Computed values

- bare Si(100), with buckled dimers (p(2×2)), Ga atom (in C4H10Ga; bonded to 2 C, and to Si of the surface) of reacted GaEt3 (split into C4H10Ga (on Si) and C2H5 (on Si)), coverage 0.85 per nm²: r2SCAN ΔSCF on r2SCAN+rVV10 geometries (remark: not checked against measurements; other products may be lower) core-level Ga 2p3/2 binding-energy shift (relative to Ga bonded to 3 C in gaseous GaEt3) -0.91 eV, initial-state part of the Ga 2p3/2 shift (relative to Ga bonded to 3 C in gaseous GaEt3) 1.18 eV, final-state (screening) part of the Ga 2p3/2 shift (relative to Ga bonded to 3 C in gaseous GaEt3) -2.09 eV
- low quartz (silicon(IV) oxide), silicon-site chromium, total spin moment of 2 μB in the 0 charge state and 3 μB in the -1 charge state: DD-r2SCAN mass-weighted displacement ΔQ between the charge states (0/-1) 4.11 amu^½ Å, largest displacement of an atom between the charge states (0/-1) 0.35 Å
- bare Cu(111) slab, surface Cu atom (bonded to H and 9 Cu, and to Al of the adsorbate; 0.1 Å above the adsorbate-free surface's top heavy atom; one of 2 alike) beside reacted AlH3(NEtMe2) (split into C4H13AlN (on Cu) and H (on Cu)), adsorbed at a surface density of 1.14 × 10¹⁴ per cm²: RPBE ΔSCF on r2SCAN+rVV10 geometries (remark: its lab check passed, but had no case like this; other products may be lower) core-level Cu 2p3/2 binding energy (from the Fermi level, calibrated to one measured line) 933.17 eV, core-level Cu 2p3/2 binding-energy shift (relative to the substrate's own line) 0.36 eV
- a-In–Ga–Zn–O with cation ratio In:Ga:Zn = 1:1:2, O vacancy (charge +1; the missing O was bonded to 2 In and 2 Zn; nearest metals Zn at 1.9 Å, In at 2.0 Å, In at 2.5 Å, Zn at 3.0 Å and Ga at 3.4 Å): LAK on r2SCAN geometries (remark: not checked against measurements; a learned potential made the glass; this form is never the stable one in HSE06) standard deviation of the whole ESR pattern from In, Ga and H hyperfine splittings 313.2 mT, standard deviation of the whole ESR pattern from In, Ga and H hyperfine splittings (without the nucleus that adds most) 14.7 mT, participation ratio of the spin (as a share of a cell of about 160 atoms) 0.049
- NbCl5 on am-HfO2 with a surface OH concentration of 6.7×10¹⁴ cm⁻², molecular adsorption, coverage 0.84 nm⁻²: r2SCAN+rVV10 (remark: one small patch, and a learned potential made the glass; a bond of the surface opens) deformation energy of the surface 2.29 eV, deformation energy of the adsorbate 1.57 eV, interaction energy of the deformed adsorbate and surface -6.24 eV, nonlocal dispersion term of the adsorption energy -0.38 eV, zero-point energy change on adsorption 0.02 eV, highest harmonic wavenumber of the adsorbate 388 cm-1
- acid hydrolysis of the Si–N bond in the silicon nitride cluster model Si(NH2)3-N(SiH3)2 by H3O⁺ in aqueous solution, 3 extra explicit H2O, [etchant] = 1 M, associative pathway: LC-ωPBE-D3(BJ)/SMD//B3LYP-D4 (remark: this method missed its lab check; in ωB97M-V/SMD it lies below a neighboring minimum, so is no barrier from that side) Gibbs energy of the fourth transition state relative to the separated reactants (H transfer, 25 °C) -32.9 kJ/mol
- two-atom system of uncharged Zn and Ga in free space, lowest state found, E(AB) − E(A) − E(B): scalar-relativistic LDA (remark: not checked against measurements) interaction energy (1.2 Å apart) 38.05 eV, interaction energy (1.3 Å apart) 24.27 eV, interaction energy (1.4 Å apart) 15.43 eV, interaction energy (1.5 Å apart) 9.729 eV, interaction energy (1.6 Å apart) 6.017 eV, interaction energy (1.8 Å apart) 1.967 eV
- perovskite SrTiO3 with 3 Ba for Sr in 4 formula units, lowest arrangement found, (110) film at -2% biaxial strain, space group Pmm2, pseudocubic axes a ≤ b: PBEsol on r2SCAN+rVV10 geometries (remark: not checked against measurements; for one orientation of the dopants) mean Born effective charge of Ba along a 2.81 e, mean Born effective charge of Ba along b 2.81 e, mean Born effective charge of Ba along c 2.76 e, mean Born effective charge of Sr along a 2.61 e, mean Born effective charge of Sr along b 2.61 e, mean Born effective charge of Sr along c 2.59 e